* titanium orthosilicate (TiSiO4) [Cmmm, #65], -0.75% strain applied along the [100] axis: GW (G0W0 from PBE) calculated E_gap 2.7 eV
* Rb2Mn6O13 [C2/m, #12]: PBE+U ΔH_f -1.8 eV atom⁻¹